crystal	system	functional	remark	stable charge state q for any EF in the a-InGaZnO4 gap [e]
interstitial H near the interface of amorphous SiO2 on amorphous InGaZnO4	1.5 Å into the amorphous SiO2 from interface 1, bonded to 1 O at charge +1, bonded to 1 In + 1 Zn at charge -1	HISS	one site in one model; shallow levels aren't counted	1
O vacancy with 2 added H atoms near the amorphous Al2O3/amorphous InGaZnO4 interface	depth in a-InGaZnO4 = 0.7 Å, relative to interface 2	r²SCAN	one site in one model; shallow levels aren't counted; the passivant doesn't stay bonded at the defect; its depth differs with its charge	4